Calculated properties

With PBEsol+DMFT at 600 K with a fixed double counting, we obtain for tetragonal NiTi6N7 (space group I4/mmm, No. 139) a magnetic-ion character at the poorer band edge in DMFT, set to 0 if gapless or if a wide band determines the gap of 0.00 %.